Simulation summary

single-layer MgCl₂ stacked on single-layer GaS in the parallel AbbA BcA arrangement, atomic planes listed from the bottom, A/B/C for anions, layers strained to share one in-plane unit cell / HSE06 on r2SCAN+rVV10 geometries (remark: not checked against measurements) / VBM relative to the vacuum level above (at 0.25 of the way from Γ to K) -6.675 eV / share of the VBM partial charge density in layer 1 from the bottom 98 % / share of the VBM partial charge density in layer 2 from the bottom 2 % / E_CBM(M) − E_vac (top side) -3.469 eV / proportion of the conduction-band-edge state localised in layer 1 from the bottom 99 % / proportion of the conduction-band-edge state localised in layer 2 from the bottom 1 %
6-layer WSe₂ (stacking AbA, CaC, AbA, BcB, AbA, BcB), bottom-up stacking notation, uppercase anions / optB86b-vdW (remark: not checked against measurements) / VBM relative to the vacuum level above -5.075 eV / conduction band minimum relative to the top vacuum level -4.024 eV
AbC/BcA-stacked HfSSe over SnS₂ (Se, Hf and S planes from the bottom up), atomic planes listed from the bottom, A/B/C for anions, layers strained to share one in-plane unit cell / r2SCAN+rVV10 (remark: not checked against measurements) / valence band maximum at the Γ point with respect to the top-surface vacuum level -6.068 eV / share of the VBM partial charge density in layer 1 from the bottom 0.00 % / share of the VBM partial charge density in layer 2 from the bottom 100 % / E_CBM(M) − E_vac (top side) -5.155 eV / proportion of the conduction-band-edge state localised in layer 1 from the bottom 74 % / proportion of the conduction-band-edge state localised in layer 2 from the bottom 26 %
AbbA-BccB-CaaC-AccA-stacked 4-layer GaS, bottom-up stacking notation, uppercase anions / rev-vdW-DF2 with spin-orbit coupling (remark: not checked against measurements) / VBM relative to the vacuum level above (at 0.10 of the way from Γ to K) -5.933 eV / share of the VBM partial charge density in layer 1 from the bottom 13 % / share of the VBM partial charge density in layer 2 from the bottom 36 % / share of the VBM partial charge density in layer 3 from the bottom 37 % / share of the VBM partial charge density in layer 4 from the bottom 14 % / Γ-valley conduction band edge E_c relative to the vacuum level on the upper side -4.183 eV
bilayer of GaSe-type Ga2SSe (S-Ga-Ga-Se from the bottom) on PtSe2 in AbC BaaB stacking, atomic planes listed from the bottom, A/B/C for anions, layers strained to share one in-plane unit cell / r2SCAN+rVV10 (remark: not checked against measurements) / VBM relative to the vacuum level above (at 0.21 of the way from Γ to K) -5.549 eV / share of the VBM partial charge density in layer 1 from the bottom 69 % / share of the VBM partial charge density in layer 2 from the bottom 31 % / CBM at 0.72 of Γ→K vs. vacuum (top surface) -4.078 eV / proportion of the conduction-band-edge state localised in layer 1 from the bottom 99 % / proportion of the conduction-band-edge state localised in layer 2 from the bottom 1 %
4-layer GaSe with AbbA BccB CaaC BccB stacking, bottom-up stacking notation, uppercase anions / HSE06 on r2SCAN+rVV10 geometries (remark: not checked against measurements) / valence band edge relative to the vacuum level above the top surface (at 0.08 of the distance from Γ to M) -5.725 eV / share of the VBM partial charge density in layer 1 from the bottom 13 % / share of the VBM partial charge density in layer 2 from the bottom 36 % / share of the VBM partial charge density in layer 3 from the bottom 37 % / share of the VBM partial charge density in layer 4 from the bottom 14 % / Γ-valley conduction band edge E_c relative to the vacuum level on the upper side -3.603 eV
1L AgBiP₂S₆ (CuInP₂S₆ prototype), polarization up, relaxed from polar initial positions / GGA-PBEsol (remark: not checked against measurements) / VBM relative to the vacuum level above -6.021 eV / conduction band minimum relative to the top vacuum level -4.040 eV
monolayer of Ga₂SeTe₂ adopting the α-In₂Se₃ structure, layer sequence Te–Ga–Te–Ga–Se from top to bottom, reversed form, fourfold metal above, in the cell of the polar form with fourfold metal below / PBEsol with spin-orbit coupling (remark: not checked against measurements) / valence band maximum at the Γ point with respect to the top-surface vacuum level -3.859 eV / CBM energy vs. the upper vacuum level (at 0.89 of Γ→M) -3.913 eV
an antiparallel bilayer of MgCl2 on SnS2 in AbC AcB stacking, sites lettered from the bottom, anions in capitals, strained to a common lattice / LDA (remark: not checked against measurements) / VBM relative to the vacuum level above -6.714 eV / conduction band minimum relative to the top vacuum level -5.244 eV
a bilayer of ZrSSe (Se-Zr-S from the bottom) on SnS2 in AbC BaC stacking, sites lettered from the bottom, anions in capitals, strained to a common lattice / LDA (remark: not checked against measurements) / VBM relative to the vacuum level above -5.892 eV / conduction band minimum relative to the top vacuum level -5.485 eV
R-type WGe₂N₄ bilayer with AbBcBbA BcCaCcB stacking, bottom-up stacking notation, uppercase anions / r2SCAN+rVV10 (remark: not checked against measurements) / VBM relative to the vacuum level above (at 0.06 of the way from Γ to K) -5.189 eV / share of the VBM partial charge density in layer 1 from the bottom 77 % / share of the VBM partial charge density in layer 2 from the bottom 23 % / conduction band edge at K with respect to the vacuum level above the slab -3.946 eV / proportion of the conduction-band-edge state localised in layer 1 from the bottom 0.00 % / proportion of the conduction-band-edge state localised in layer 2 from the bottom 100 %
antiparallel MgCl₂/PtSe₂ heterobilayer with AbC AcB stacking (MgCl₂ on top), atomic planes listed from the bottom, A/B/C for anions, layers strained to share one in-plane unit cell / r2SCAN+rVV10 (remark: not checked against measurements) / VBM relative to the vacuum level above (at 0.10 of the way from Γ to K) -5.724 eV / share of the VBM partial charge density in layer 1 from the bottom 100 % / share of the VBM partial charge density in layer 2 from the bottom 0.00 % / CBM energy vs. the upper vacuum level (at 0.44 of Γ→M) -4.170 eV / proportion of the conduction-band-edge state localised in layer 1 from the bottom 99 % / proportion of the conduction-band-edge state localised in layer 2 from the bottom 1 %